{"formula": "SiH2(NEt2)2 adsorbed on bare Ru(0001)", "case": "coverage 0.63 per nm², intact", "xc": "r2SCAN+rVV10", "remark": "at best metastable, as a reacted form is lower in r2SCAN+rVV10", "shortest bond from adsorbate H to surface Ru [Å]": 1.97, "largest change in C-H bond length on adsorption [Å]": 0.049, "largest change in Si-N bond length on adsorption [Å]": 0.031, "largest change in C-N bond length on adsorption [Å]": -0.021}